Compound & Case & Theory & Remark & Tail tilt ⟨θ⟩ from the surface normal [degrees] \\
\hline
pristine AlN(101̄0) & ordered monolayer of the carboxylic acid C12H24O3 (R-COOH → RCOO* + H*, R = 11-hydroxyundecyl, H* on a surface anion), 2.59 molecules per nm², 2 per cell & rev-vdW-DF2 & this kind of calculation missed its lab check; such tilts were far too large & 64.5 \\